Formula; Case; Method; Remark; Result
PF₂* -> PF* + F* on IrSi(011) with Si termination, in the b < a < c setting; -; harmonic transition-state theory on RPBE//rev-vdW-DF2; -; "log10 of the forward rate constant in s⁻¹ (200 °C) 8.3; log10 of the forward rate constant in s⁻¹ (300 °C) 9.1; log10 of the forward rate constant in s⁻¹ (400 °C) 9.6; log10 of the backward rate constant in s⁻¹ (300 °C, per site at unit coverages) 0.2"
a-InGaZnO₄ at a low density of 5.53 g/cm³; "O atom (bonded to 1 In and 2 Ga; 2.87 Å from the defect) at an O vacancy holding one H (charge +1; as H on metal; the missing O was bonded to 4 In; nearest metals In at 2.2 Å, In at 2.3 Å, In at 2.5 Å, In at 2.5 Å and Ga at 3.5 Å)"; LAK on r²SCAN geometries; "such values missed their lab check; a learned potential made the glass"; quadrupole coupling C_Q of ¹⁷O 5.85 MHz
SnO₂(110) (rutile, fluorinated, F coverage 9.3 nm⁻²); ligand transfer F* + BCl3 → Cl* + BFCl2, which hands Cl to a top Sn atom (originally bonded to 5 O and 1 F), 1.29 nm² cell; transition-state theory on rev-vdW-DF2//r²SCAN+rVV10; "r2SCAN+rVV10 missed its lab check on barriers; its electronic state is in doubt; sensitive to the slab's thickness"; "log10 of the rate of crossing the barrier in s⁻¹ (from the gas at 1 Torr, per free site, 150 °C) -2.6; log10 of the rate of crossing the barrier in s⁻¹ (from the gas at 1 Torr, per free site, 250 °C) -1.9; log10 of the rate of crossing the barrier in s⁻¹ (from the gas at 1 Torr, per free site, 350 °C) -1.4; log10 of the rate constant of crossing the barrier in s⁻¹ (from the adsorbed state, 150 °C) 5.1; log10 of the rate constant of crossing the barrier in s⁻¹ (from the adsorbed state, 250 °C) 6.3; log10 of the rate constant of crossing the barrier in s⁻¹ (from the adsorbed state, 350 °C) 7.1"
gaseous Mo(CO)4(OH2)⁻; anion of: aquatetracarbonylmolybdenum; ωB97M-V//ωB97X-D3(BJ); -; ground-state spin multiplicity 2
H₂O(a) + O(a) → 2 OH(a) step at the copper (111) surface; -; harmonic transition-state theory on optB88-vdW//rev-vdW-DF2; the same calculation in rev-vdW-DF2 missed its lab check on barriers; log10 of the backward rate constant in s⁻¹ (300 °C, per site at unit coverages) 9.3
amorphous 5:1:3 indium-gallium-zinc oxide; "O atom (bonded to 1 In and 3 Zn; 3.74 Å from the defect) at interstitial H (charge +1; as a hydroxyl; nearest metals Zn at 2.3 Å, In at 2.6 Å, In at 2.7 Å, In at 2.8 Å and In at 2.9 Å)"; r²SCAN; "such values missed their lab check; a learned potential made the glass; the sign means little, as η is near 1"; "quadrupole coupling C_Q of ¹⁷O -2.09 MHz; field-gradient asymmetry η 0.97"
(0001)-oriented wurtzite-type Al₀.₇₅Sc₀.₂₅N between B-terminated TiB₂(0001) electrodes at zero bias; 8 cation planes thick, ordered alloy with zigzag chains of the rarer cation, AlB2-type TiB2 strained to fit the film, abrupt single-domain model, at the interface that the polarization points away from; r²SCAN+rVV10; "not checked against measurements; the electrode is strained by up to 6.8%"; "areal density of contacts from the film's Sc to the electrode's Ti 2.8 per nm²; shortest length of contacts from the film's Sc to the electrode's Ti 3.46 Å; mean length of contacts from the film's Sc to the electrode's Ti 3.46 Å"
AlH3(N(CH3)3) adsorbed on Al/Ni-terminated NiAl(110) precovered with 4.3 CO per nm²; 0.94 nm² cell; RPBE//rev-vdW-DF2; the same calculation in rev-vdW-DF2 missed its lab check on clean surfaces; "adsorption energy (negative if bound) -0.84 eV; change in adsorption energy from the clean surface (positive if weaker) 0.22 eV"